When a Ga atom (with a share of the trapped electrons; neighbours O at 1.88, 1.91 and 1.95 Å; nearest metal Ga at 2.44 Å; 3.81 Å from the defect) at interstitial H (charge -1; as a hydroxyl; nearest metals Ga at 2.4 Å, Ga at 2.5 Å, Ga at 2.5 Å, Ga at 2.6 Å and Ga at 2.7 Å) in amorphous Ga2O3 is calculated with HSE06 on r²SCAN geometries (remark: such values missed their lab check; a learned potential made the glass; metals trap two of the electrons, and in HSE06 such forms are almost never as stable as charge +1; includes a lasting rearrangement of the glass; the sign means little, as η is near 1), the ⁷¹Ga quadrupole coupling constant (C_Q) is 20.1 MHz and the quadrupole asymmetry parameter η is 0.95.
We ran r²SCAN-D4//ωB97X-D3(BJ) on gaseous Ge2H4 (name: digermene) (remark: this method's mean absolute error is over its lab check's limit) and found that its vertical ionization potential is 8.14 eV.
When nitrogen incorporated in place of oxygen in the amorphous InGaZnO4 network (at an O site originally bonded to Ga at 1.86 Å, In at 2.17 Å, Zn at 2.18 Å, Zn at 2.19 Å) is calculated with HSE06 (remark: a learned potential made the glass; not checked against measurements, and a related check on crystals missed; one site in one model), the ΔE for filling V_O with ½N2 (q = 0 → -1, E_F = E_CBM, negative if favorable) is 0.27 eV and the ΔE for filling V_O with ½N2 (q = +2 → -1, E_F = E_CBM, negative if favorable) is 0.21 eV.
We ran PBEsol ΔSCF on r²SCAN+rVV10 geometries on a C atom (bonded to 3 H and Al, and to Ru of the surface; one of 2 alike) of intact adsorbed AlMe2Cl on clean (0001) surface of ruthenium (coverage 0.99 per nm²) (remark: its lab check passed, but had no case like this; at best metastable, as a reacted form is lower) and found that its Fermi-referenced C 1s XPS binding energy calibrated to a single measured peak is 283.46 eV.
When the gas-phase ion-pair formation e⁻ + BH2(NH3) → BH2⁻ + NH3⁺ + e⁻ is calculated with r²SCAN-D4//ωB97X-D3(BJ) (remark: not checked against measurements; a ground state's spin is unsure), the thermodynamic threshold energy at 0 K is 10.86 eV.
When a Ga atom (bonded to 4 O; to 5 O without the defect; 2.13 Å from the defect) at an O vacancy (charge 0; the missing O was bonded to 2 In and 2 Ga; nearest metals In at 2.1 Å, In at 2.1 Å, Ga at 2.1 Å, Ga at 2.4 Å and In at 3.5 Å) in amorphous mixed oxide of indium, gallium and zinc in the atomic proportions 3:2:1 is calculated with r²SCAN (remark: not checked against measurements; a learned potential made the glass; with the core hole its sign may differ), the initial-state gallium 1s core-electron binding energy minus its mean value in the film without defects is 0.02 eV and the change in the atom's initial-state Ga 1s binding energy on introducing the defect is 0.11 eV.
We ran ωB97M(2)//ωB97M-V on the gas-phase reaction AsH2I → AsH + HI (remark: not checked against measurements; the products need a change of spin) and found that its enthalpy of activation at 298 K (one step) is 229.0 kJ mol⁻¹.
We ran r²SCAN+rVV10 on adsorbed methanol on the bare (111) surface of iridium (coverage 0.98 per nm², intact) and found that its shortest bond from adsorbate O to surface Ir is 2.23 Å, its largest C-O bond length change upon adsorption is 0.024 Å, its largest O-H bond length change upon adsorption is 0.009 Å and its largest C-H bond length change upon adsorption is -0.005 Å.
When an ordered monolayer of the phosphonic acid C6H7O3P (R-PO(OH)2 → RPO3H* + ½ H2, R = phenyl) on (100) face of bare copper (4.51 molecules per nm², 2 per cell) is calculated with optB88-vdW on rev-vdW-DF2 geometries (remark: this kind of calculation missed its lab check; such changes were mostly too negative; noisy by about 0.05 eV), the work function change upon coating is -1.72 eV.
We ran a collision-limit estimate on r²SCAN-D4//PBE0-D3(BJ) on the gas-phase reaction Cr(acac)3 → Cr(acac)2 + acac (acac: acetylacetonato) (remark: not checked against measurements) and found that its upper bound on log10(k∞/s⁻¹) at 200 °C is -16.6, its upper bound on log10(k∞/s⁻¹) at 300 °C is -9.9 and its upper bound on log10(k∞/s⁻¹) at 400 °C is -5.2.
When Al on B's site at the coherent twin boundary on (111) in BP in F-43m (a rotation twin, charge 0) is calculated with r²SCAN (VASP) (remark: not checked against measurements; no larger than its uncertainty), the change in the fault energy per 1% of sites (of the B sites, estimated for a dilute random solution) is 0.1 mJ/m².
When N2O adsorbed on clean Si(100)-(2×2), primitive cell, buckled dimers (coverage 0.85 per nm², intact) is calculated with r²SCAN+rVV10 (remark: at best metastable, as a reacted form is lower in r2SCAN+rVV10), the shortest bond from adsorbate N to surface Si is 1.80 Å, the largest N-N bond length change upon adsorption is 0.174 Å and the largest N-O bond length change upon adsorption is 0.042 Å.
We ran RPBE + a Boltzmann size-effect model on SrNi2Ge in P63/mmc, hexagonal (averaged over orientations, single crystal with fully diffuse surfaces) (remark: not checked against measurements; its bulk resistivity comes from a calculation that missed its lab check) and found that its 295 K resistivity of a square nanowire, 5 nm × 5 nm cross-section is 121 micro-ohm cm, its 295 K resistivity of a square nanowire, 10 nm × 10 nm cross-section is 75.7 micro-ohm cm, its 295 K resistivity of a square nanowire, 20 nm × 20 nm cross-section is 53.3 micro-ohm cm and its 295 K resistivity of a square nanowire, 50 nm × 50 nm cross-section is 40.9 micro-ohm cm.
We ran r²SCAN-D4//ωB97X-D3(BJ) on the gas-phase dissociative ionization e⁻ + CuCp(PH3) → CuCp⁺ + PH3 + 2 e⁻ (remark: not checked against measurements) and found that its thermodynamic threshold energy at 0 K is 9.52 eV.
We ran HISS on an O vacancy near the interface of amorphous HfO2 on monolayer MoS2 (3.1 Å into the amorphous HfO2 from interface 1, total charge +1, reaction: H in the O vacancy → the vacancy + H on a nearby anion) (remark: one path at one site in one model; the products have a lower arrangement; not checked against measurements) and found that its reverse barrier is 0.57 eV and its energy difference between final and initial states, E_f − E_i is 2.07 eV.
When sulfur at a substitutional site in trigonal Te is calculated with HSE06 (remark: this method missed its lab check), the only thermodynamically stable charge state is 0.00 e.
We ran r²SCAN ΔSCF on HSE06 geometries on the mean line of the regular Hf atoms inside the amorphous HfO2 in a stack of amorphous La2O3 on amorphous HfO2 (remark: one small model of the interface) and found that its Hf 4f binding-energy shift from gaseous HfF4, with the solid referenced to the VBM of amorphous La2O3 and the gas to the vacuum level is -10.24 eV.
When Re2C in P63/mmc, hexagonal is calculated with HSE06 (remark: not checked against measurements), the total Fermi surface area, summed over both spins is 27.3 Å⁻², the ⟨v_F⟩ is 9.81 ×10⁵ m/s and the density of states at the Fermi level is 0.200 states/(eV atom).
When interstitially incorporated K in amorphous Y2O3 (charge +1, mean over cells) is calculated with r²SCAN+rVV10 on r²SCAN geometries (remark: not checked against measurements; a learned potential made the glass), the E_m (10 Å, from lowest-energy site) is 3.48 eV.
When As on Ga's site in wurtzite GaN in P63mc (net spin 1 μB at charge +1 and 0 μB at charge 0) is calculated with DD-r²SCAN (remark: one charge is never the lowest (negative U); such values missed their lab check), the vertical excitation energy from the defect level to the CBM, initial charge state 0 is 2.36 eV and the vertical luminescence energy for valence-band hole capture, initial defect charge 0 is 1.33 eV.
When a C atom (bonded to 3 H and C; one of 4 alike) of gaseous bis(acetylacetonato)palladium (Pd(acac)2) (isolated molecule) is calculated with r²SCAN ΔSCF on r²SCAN+rVV10 geometries (remark: its lab check passed, but lacked some of these elements), the vacuum-referenced C 1s core-level binding energy calibrated against one experimental peak is 290.56 eV, the ΔE_B(C 1s) relative to C bound to 4 H in CH4(g) is -0.28 eV, the initial-state term of ΔE_B(C 1s) relative to C attached to 4 H in CH4 gas is 0.64 eV and the core-hole screening part of the C 1s CLS relative to C coordinated to 4 H in an isolated CH4 molecule is -0.92 eV.
When the gas-phase reaction MoO2Br2 + Si(NH2)(OSiH3)3 → MoO2(NHSi(OSiH3)3)Br + HBr (second reactant: a molecular model of an amino group on oxide; surface modeled: silicon oxynitride) is calculated with PW6B95-D3(BJ)//ωB97X-D3(BJ) (remark: not checked against measurements; another of the model's groups binds in the highest saddle, which may lie too low), the enthalpic barrier at 298 K from infinitely separated reactants along the singlet reaction path is 30.7 kJ mol⁻¹.
When a surface Hf atom (bonded to 6 O, and to Cl of the adsorbate; 1.1 Å below the adsorbate-free surface's top heavy atom) beside the adsorbed product of the step O-H* + HfCl4 → O-HfCl3* + HCl on hydroxyl-covered monoclinic HfO2(001) with a bridging OH density of 7.6 × 10¹⁴ cm⁻² (coverage 0.95 per nm²) is calculated with r²SCAN+rVV10 (remark: the product may have lower forms), the minimum bond distance r_min(Hf–O) is 1.99 Å, the maximum bond distance r_max(Hf–O) is 2.29 Å and the bond length between surface Hf and adsorbate Cl is 2.87 Å.
We ran optB88-vdW//r²SCAN+rVV10 on the reaction O-[C3H9Si]* + Mo(NtBu)2(NMe2)2 → O-Mo(NtBu)2(NMe2)* + [C3H9Si]NMe2 (Mo(NtBu)2(NMe2)2 = bis(tert-butylimido)bis(dimethylamido)molybdenum) at a full inhibitor layer of (dimethylamino)trimethylsilane (bound by SiMe3(NMe2) + H* → SiC3H9* + C2H7N; 2.8 per nm²) on OH-terminated amorphous SiO2 (4.1 OH nm⁻²) (1.45 nm² cell) (remark: not checked against measurements; from a constrained structure, not a true saddle; one patch of a glass that a learned potential made; the slab has a lower form) and found that its saddle-point energy relative to the isolated reactants is 1.47 eV and its activation barrier from the adsorbed state is 2.48 eV.